ordered Ga$_{0.5}$Al$_{0.5}$Sb (P$\bar{4}$m2), Ba at the Al position, atomically ordered alloy | HSE06 hybrid DFT (remark: not checked against measurements) | highest stable charge: 1 e | lowest stable charge: -1 e
ordered Ga$_{0.75}$Al$_{0.25}$P (P$\bar{4}$3m), interstitial Ti atom, atomically ordered alloy | HSE06 hybrid DFT (remark: a lower state may be missing; a charge may not be stable; this method missed its lab check) | highest stable charge: 3 e